{"compound": "wurtzite indium phosphide", "system": "substitutional zirconium impurity at the indium site", "method": "r²SCAN+rVV10 with HSE06 band edges", "remark": "further charges may be stable", "(0/+) level relative to the valence band maximum [eV]": 1.35, "(0/+) level's depth below the conduction band minimum [eV]": 0.13}
{"compound": "triclinic AgGaS5Zn3", "space_group": "P1, #1", "system": "silver-on-zinc antisite, Wyckoff site 1a, x = 0.01, y = 0.79, z = 0.41", "method": "HSE", "remark": "further charges may be stable", "(-/0) level relative to the valence band maximum [eV]": 0.44, "(-/0) level's depth below the conduction band minimum [eV]": 2.41}
{"compound": "alpha-quartz silica", "space_group": "P3221, #154", "system": "pair made of a substitutional zirconium impurity at the silicon site and a substitutional fluorine impurity at the oxygen site", "method": "r²SCAN", "(-/+) level relative to the valence band maximum [eV]": 4.39}
{"compound": "tetragonal BaCu2O2", "space_group": "I41/amd, #141", "system": "substitutional dysprosium impurity at the copper site", "method": "HSE", "remark": "further charges may be stable; 4f levels left out", "(+/2+) level relative to the valence band maximum [eV]": 1.61, "(+/2+) level's depth below the conduction band minimum [eV]": 0.97, "(0/+) level relative to the valence band maximum [eV]": 2.08, "(0/+) level's depth below the conduction band minimum [eV]": 0.51}